Computed values

At the DFT (r2SCAN) level, a Ga atom (neighbours O at 1.84, 1.86 and 1.89 Å; H at 1.53 Å; nearest metal Zn at 2.85 Å; 1.53 Å from the defect) at an O vacancy holding one H (charge -1; as H on metal; the missing O was bonded to 2 In and 1 Ga; nearest metals In at 1.6 Å, In at 2.0 Å, In at 2.9 Å, In at 3.5 Å and Ga at 3.5 Å) in amorphous InGaZnO4 of low density (5.24 g/cm³) (remark: not checked against measurements; a learned potential made the glass; metals trap two of the electrons, and in HSE06 such forms are almost never as stable as charge +1; without the cell's charged background, about 0.2 eV higher per unit of positive charge; with the core hole its sign may differ) shows a Ga 1s XPS binding energy shift (initial-state approximation) referenced to the mean of all Ga sites in the defect-free film of 0.46 eV and an initial-state Ga 1s core-level binding energy shift relative to the same atom in the defect-free structure of -0.12 eV.
According to DFT (r2SCAN), H_O (one H on an O site) in amorphous In-Ga-Zn oxide with In:Ga:Zn = 5:1:6 (charge -1, with H bonded to Zn at 1.71 Å, Zn at 1.73 Å, Zn at 2.08 Å, and 2.72 Å from the nearest O) (remark: a learned potential made the glass; this method's wavenumbers just missed their lab check) has a highest harmonic wavenumber of H of 1357 cm^-1 and a Bader net charge on hydrogen of -0.47 e.
At the rev-vdW-DF2 level, the reaction Al(CH2CHCH2)(CH3)2* → Al(CH2CHCH2)(CH3)* + CH3* on Al/Co-terminated CoAl(110) (remark: this method missed its lab check; the path may not begin at the reactant's pose) shows a transition-state energy referenced to the vapour-phase reactant of -2.34 eV.
At the r²SCAN+rVV10 level, HBr bound to hydroxylated α-Al2O3(0001), areal density of bridging OH 15.3/nm² (coverage 0.73 per nm², intact) (remark: at best metastable, as a reacted form is lower in r2SCAN+rVV10) shows a surface distortion energy of 0.20 eV, an adsorbate preparation energy of 0.07 eV, an adsorbate-slab interaction energy, excluding deformation energies of -0.66 eV, an E_ads,nl (nonlocal dispersion part of the adsorption energy) of -0.14 eV, a change in zero-point energy upon adsorption of 0.05 eV and a highest-frequency harmonic mode of the adsorbate of 1791 cm^-1.
At the DFT-PBEsol level, Y-doped wurtzite AlN with Y on 16.7% of cation sites ((0001) film at +2% biaxial strain, one quasi-random Al40Y8N48 cell) (remark: not checked against measurements) shows a longitudinal sound velocity v_33^D of 8.75 km/s.
At the B2GP-PLYP-D3(BJ)//ωB97X-D3(BJ) level, the gas-phase ion-pair formation e⁻ + 2-C4F8 → CF3CFCFCF2⁺ + F⁻ + e⁻ (parent molecule: (E)-octafluoro-2-butene) (remark: not checked against measurements) shows a 0 K thermochemical threshold energy of 9.81 eV.
At the hybrid DFT (HSE06) level, Ta2N (P-31m, no. 162) (r2SCAN structure) shows a Fermi velocity averaged over the Fermi surface of 6.42 ×10⁵ m/s.
At the ωB97X-D3(BJ) level, the transition state of the gas-phase oxidative addition RhCl(PF3)2 + CH3OH → RhH(CH3O)Cl(PF3)2 (singlet path) shows a length of the breaking O–H bond of 1.60 Å, a Mayer bond order of the breaking O–H bond of 0.25, a bond-forming Rh···O distance of 2.02 Å, a Mayer bond order (MBO) of the Rh–O bond being formed of 0.56, a bond-forming Rh···H distance of 1.54 Å and a Mayer bond order (MBO) of the Rh–H bond being formed of 0.72.
At the r²SCAN-D4//ωB97X-D3(BJ) level, the gas-phase dissociative ionization e⁻ + ReOBr → ReO⁺ + Br + 2 e⁻ (remark: not checked against measurements; a ground state's spin is unsure) shows a 0 K thermochemical threshold energy of 12.69 eV.
According to ωB97M-V/SMD//B3LYP-D4, the wet-etch step in which aqueous HCl breaks the Ge-O bond of GeH2(GeH3)-OH (a cluster representing germanium) (3 further explicit waters, etchant at 1 mol/L, its parts already together, associative path) (remark: this method missed its lab check) has a Δ‡G at 25 °C (greatest increase from the reactants or any preceding local minimum) of 23.8 kJ mol⁻¹ and a base-10 logarithm of the per-bond Eyring rate in s⁻¹ at 25 °C and a pre-associated etchant concentration of 1 mol L⁻¹ of 8.6.
According to DFT (LDA), perovskite SrTiO3 with 2 Y substituting for Ti and 1 O vacancy per 4 formula units (lowest arrangement found, stress-free, space group Pm, pseudocubic axes a ≤ b ≤ c) (remark: the same calculation in r2SCAN+rVV10 missed its lab check; omits the quantum motion that keeps real SrTiO3 non-polar) has an ω_soft (E ∥ a) of 151 cm^-1, a soft-mode frequency ω_s in the b direction of 244 cm^-1, a soft-mode frequency along the c axis of 144 cm^-1, a soft-mode fraction of the ionic dielectric constant along a of 0.12, a fractional soft-mode contribution to ε_ion along b of 0.29 and a proportion of the ionic dielectric response along c arising from the soft phonon of 0.23.
According to transition-state theory on rev-vdW-DF2//r²SCAN+rVV10, the reaction Ru(chd)(CO)3 → RuC8H7O2* + H* + CO* (in which further bonds part too; Ru(chd)(CO)3 = tricarbonyl(1,3-cyclohexadiene)ruthenium) on bare copper(111) (0.88 nm² cell, gas at 10 Pa) (remark: this method missed its lab check on sticking probabilities; a lower, reacted state exists; assumes that the H is carried off; other bonds change too; with estimated vibrations) has a log10 of the net rate per site in s⁻¹ at 150 °C, ignoring competing reactions of -7.0, a log10 of the net rate per site in s⁻¹ at 250 °C, ignoring competing reactions of -5.7, a log10 of the net rate per site in s⁻¹ at 350 °C, ignoring competing reactions of -4.8 and a log10 of the net rate per site in s⁻¹ at 450 °C, ignoring competing reactions of -4.1.
According to DFT (LDA), monoclinic (P21/c) HfO2 with Y on 3.12% and Gd on 3.12% of cation sites and compensating vacancies on 1.56% of O sites (stress-free, one quasi-random Hf30YGdO63 cell) has a mean static relative permittivity at constant strain of 17.3, a lowest eigenvalue of the clamped static dielectric tensor of 14.4, an intermediate principal value of the clamped static dielectric tensor of 18.0 and a largest principal static dielectric constant at fixed strain of 19.6.
According to LAK on r²SCAN geometries, an In atom (neighbours O at 2.05, 2.12, 2.13, 2.17 and 2.29 Å; nearest metal Ga at 3.06 Å; 5.7 Å from the defect) at an O vacancy (charge +1; the missing O was bonded to 2 Ga and 2 Zn; nearest metals Zn at 1.4 Å, Ga at 1.8 Å, Zn at 2.3 Å, Ga at 2.3 Å and Ga at 3.4 Å) in amorphous phase of In-Ga-Zn-O with 1:3:2 cation stoichiometry (remark: not checked against measurements; a learned potential made the glass; the isotropic part lacks core polarization; this form is never the stable one in HSE06) has an isotropic hyperfine constant A_iso of ¹¹⁵In of 29.0 MHz, a smallest-magnitude principal value of the ¹¹⁵In hyperfine tensor of 28.8 MHz, an A_mid(¹¹⁵In) (hyperfine principal value of intermediate magnitude) of 29.0 MHz and a ¹¹⁵In hyperfine coupling tensor principal component (largest in magnitude) of 29.4 MHz.
According to optB88-vdW//rev-vdW-DF2, cyclo[C(CHCH3)CHCHCHCH] adsorbed on Ir(111) precovered with 5.8 O per nm² (1.03 nm² cell) (remark: the same calculation in rev-vdW-DF2 missed its lab check on clean surfaces) has an adsorption energy, with more negative values meaning stronger binding of -2.98 eV and a change in adsorption energy relative to the clean surface (positive = weaker binding) of 0.50 eV.
According to PBE0-D3(BJ), gaseous NbF4(OEt) has a shortest Nb-F bond length (center to ligand) of 1.857 Å, a longest center-to-ligand Nb-F distance of 1.878 Å, a central-atom-to-ligand Nb-O distance of 1.808 Å, an IAO partial charge of the central Nb atom of 2.10 e and a Q_Bader of the central Nb of 3.06 e.
At the r²SCAN with HSE06 band edges level, C replacing Sc (CSc) in cubic Sc2O3 (Ia-3, no. 206) (on the 24d site with 6 O neighbours at a mean 2.12 Å, with the pure elements as reservoirs) (remark: not checked against measurements) shows a formation energy with the Fermi level at midgap of 9.05 eV and a q minimizing the formation energy E_f(q) at E_F = E_g/2 above the VBM of 1 e.
At the ωB97M-V/SMD//B3LYP-D4 with 12 explicit outer waters level, the complexation reaction [AuCl3(H2O)] + Cl⁻ ⇌ [AuCl4]⁻ + H2O in aqueous solution (remark: this method missed its lab check; the method's mean absolute error on like measurements is 1.8 log units) shows a log10 of the complex formation constant at 25 °C of 5.6 and a Δ_rG° at 25 °C of -32.1 kJ mol⁻¹.
At the RPBE level, a pseudomorphically strained Zr thin film on an adsorbate-free Ti-terminated TiN(111) substrate (remark: the same calculation in r2SCAN+rVV10 missed its lab check on wetting; the slab's magnetism may be an artefact; a layer relaxed to another structure in this method) shows a differential formation energy per atom of monolayer 1, unstrained bulk metal reference (wetting if negative) of -0.11 eV, an energy change per atom on transferring metal from its unstrained bulk to monolayer 2 of 0.19 eV, a difference in surface energy between the 1 ML-covered and clean substrate, film atoms referenced to the bulk metal of -0.23 J/m^2 and a first-layer binding energy per atom with respect to isolated gas-phase atoms (positive if bound) of 5.77 eV.
According to transition-state theory on optB88-vdW//r²SCAN+rVV10, the reaction [C5H7O2]* + MoCp2H2 → H* + [C5H7O2]MoH(C5H5)2 (MoCp2H2 = bis(cyclopentadienyl)dihydridomolybdenum) at a full inhibitor layer of acetylacetone (enol) (bound by Hacac + NH2* → C5H7O2* + NH3; 3.4 per nm²), less one molecule per cell, on amorphous Si3N4 with 4.3 NH2 and 4.3 NH per nm² (1.16 nm² cell, gas at 10 Pa) (remark: not checked against measurements; a higher saddle may lie on the way; a spectator ligand has slipped on or left its metal; an unconfirmed saddle; its edge-sharing tetrahedra may be unusually reactive; one patch of a glass that a learned potential made; the separated products may be too high; the slab has a lower form; with estimated vibrations) has a log10 of the net rate per site in s⁻¹ at 150 °C, ignoring competing reactions of -44.5, a log10 of the net rate per site in s⁻¹ at 250 °C, ignoring competing reactions of -36.3 and a log10 of the net rate per site in s⁻¹ at 350 °C, ignoring competing reactions of -30.7.
At the r²SCAN-D4//ωB97X-D3(BJ) level, gaseous SF5Br (name: bromopentafluorosulfur) (remark: not checked against measurements) shows an ionization energy without geometry relaxation of 11.45 eV, an EA (vertical) of 1.36 eV, an adiabatic electron affinity EA_ad of 3.14 eV and a VDE of the anion of 4.21 eV.
According to r²SCAN with HSE06 band edges, Cr on Hf's site in HfZrO4 (P-1) (an ordered alloy) (remark: this method missed its lab check on levels) has a zero-phonon line energy E_ZPL for capture of an electron by the defect with charge 0 of 3.51 eV, a structural relaxation energy after a defect of charge 0 captures an electron of 1.09 eV, an average phonon energy for electron capture in charge state 0 of 75 meV, a lower bound on the HR factor for electron capture at charge 0 of 14.6, a classical electron capture barrier for charge state 0 of 1.33 eV and an emission FWHM at 300 K for electron capture in charge state 0 of 0.71 eV.
At the DD-PBE0 level, one added water molecule (whole or as two hydroxyls) in amorphous In-Ga oxide (In:Ga = 1:1) (Fermi level at the conduction band minimum, against water vapour) (remark: a learned potential made the glass; not checked against measurements, and a related check on crystals missed; without dispersion) shows a standard deviation over sites beside voids of the formation energy (charge 0, as two hydroxyls) of 0.22 eV and a standard deviation over sites beside voids of the formation energy (charge 0, as a whole molecule) of 0.29 eV.
At the transition-state theory with Eckart tunneling on ωB97M-V//ωB97X-D3(BJ) level, the gas-phase ligand exchange WH2Cp2 + AlH3 → WH3Cp + AlH2Cp (remark: not checked against measurements; in ωB97M-V at 300 °C it's limited by the products' separation, so only an upper bound; a ground state's spin is unsure; one step's saddle wasn't found in DFT; needs a change of spin, so may be far slower; strong spin-orbit coupling is left out) shows a log10 of the per-collision reaction probability for the singlet pathway at 100 °C in the high-pressure limit of -29.0, a log10 of the per-collision reaction probability for the singlet pathway at 200 °C in the high-pressure limit of -21.9, a log10 of the per-collision reaction probability for the singlet pathway at 300 °C in the high-pressure limit of -17.3 and a log10 of the per-collision reaction probability for the singlet pathway at 400 °C in the high-pressure limit of -14.0.
According to LAK on r²SCAN geometries, an O atom (bonded to 3 In; 3.87 Å from the defect) at an O vacancy (charge +2; the missing O was bonded to 1 In and 3 Zn; nearest metals Zn at 2.0 Å, Zn at 2.0 Å, Zn at 2.3 Å, In at 2.7 Å and In at 3.3 Å) in In-Zn-O in the amorphous phase (In:Zn at. ratio 2:1) (remark: such values missed their lab check; a learned potential made the glass) has a ¹⁷O quadrupolar coupling constant C_Q of 3.37 MHz.
At the B2GP-PLYP-D3(BJ)//ωB97X-D3(BJ) level, dissociative electron attachment to gas-phase TiI4 yielding I⁻ and TiI3 (remark: not checked against measurements) shows a 0 K thermochemical threshold energy of 0.16 eV.
According to RPBE//rev-vdW-DF2, detachment of CH3C(CH2)(CH3)N from the Mo adatom of Mo(CH3C(CH2)(CH3)N)* on Mo(111), with CH3C(CH2)(CH3)N remaining on the surface has an activation energy from the adsorbed reactant of 0.86 eV.
According to DFT (r2SCAN), an O atom (bonded to 1 In, 1 Ga and 2 Zn; 3.66 Å from the defect) at interstitial H (charge -1; as H on metal; nearest metals Ga at 1.5 Å, Zn at 1.7 Å, Ga at 2.9 Å, Ga at 3.3 Å and Ga at 3.4 Å) in amorphous phase of In-Ga-Zn-O with 1:4:1 cation stoichiometry (remark: not checked against measurements; a learned potential made the glass; usually not the lowest form at this charge; without the cell's charged background, about 0.2 eV higher per unit of positive charge; with the core hole its sign may differ) has an O 1s XPS binding energy shift (initial-state approximation) referenced to the mean of all O sites in the defect-free film of 0.64 eV and an initial-state O 1s core-level binding energy shift relative to the same atom in the defect-free structure of 0.02 eV.
According to rev-vdW-DF2, substitutional C at a site 1.5 Å below the W(100) surface (C relaxes off the site) (remark: metastable, as a structure with a displaced host atom lies over 1 eV lower) has a height h of C above the top atoms of the bare surface of 0.29 Å, a C displacement from the ideal lattice site of 1.77 Å, a minimum C–W interatomic distance of 2.07 Å, a net charge on carbon (Bader partitioning) of -1.35 e and a maximal displacement magnitude among host atoms of 0.49 Å.
According to ωB97M-V/SMD//B3LYP-D4, the first transition state in the aqueous cleavage of the Si-C bond of Si(CH2SiH3)(OH)2-CH2SiH3 (a cluster model of SiC or SiCO) by water (helped by H2PO4⁻) (3 further explicit waters, etchant at 1 mol/L, dissociative path; at this point: Si-C breaks and 2 H transfers) has a Si–C(leaving group) Wiberg bond index of 0.50, an intrinsic atomic orbital (IAO) charge on the Si center of 1.77 e and an intrinsic atomic orbital (IAO) charge of the departing carbon of -1.10 e.
According to ωB97M-V/C-PCM//B3LYP-D4, the aqueous cleavage of the Al-N bond of Al(OH)2(H2O)-NHAl(OH)2(H2O) (a cluster model of AlN) by H2O2 (keeping its O-O bond) (3 further explicit waters, etchant at 1 mol/L, a path on which the metal first binds the new group) (remark: this method missed its lab check; includes the metal's uptake of water; the metal may hold too few waters; forms with a further bridge, which can be much lower, were left out) has a Gibbs free energy of the reactant complex relative to the separated reactants at 25 °C of -1.3 kJ mol⁻¹, a Gibbs free energy of the first transition state (Al-O bond formation) relative to the separated reactants at 25 °C of 12.2 kJ mol⁻¹, a free-energy difference at 25 °C (first intermediate, with the bond intact and a non-water entering group attached to the metal, minus separated reactants) of -0.5 kJ mol⁻¹, a TS2 free energy vs. free reactants (2 H transfers, 25 °C) of 11.8 kJ mol⁻¹, a Gibbs energy of the 2nd intermediate with respect to the infinitely separated reactants at 25 °C (bond retained, new group other than water coordinated to the metal) of -0.9 kJ mol⁻¹ and a Gibbs free energy change from the isolated reactants to the third transition state (coupled Al-N cleavage and H transfer) at 25 °C of 39.6 kJ mol⁻¹.
At the rev-vdW-DF2 level, Ta3O8 (Pmma, no. 51) (remark: not checked against measurements; open d shells are described poorly without a U) shows an E_form of -2.78 eV atom⁻¹.